We ran PBEsol on Bi2LaAlO6 (P4/mmm) and found that its formation energy is -1.70 eV per atom. We ran MS-B86bl on Sn7Au2Ca (#139) (remark: doubtful: it includes the strain energy of another functional's geometry) and found that its formation energy is -0.23 eV per atom. When LaZr2Si (Cmcm) is calculated with MACE-MPA-0 (machine-learned potential), the formation energy is -0.45 eV per atom. We ran revTPSS on AlB2-type ScB2 (P6/mmm) and found that its formation energy is -0.89 eV per atom. As measured, it has a formation enthalpy of -63.3 kcal/mol, or -0.915 eV/atom (298 K).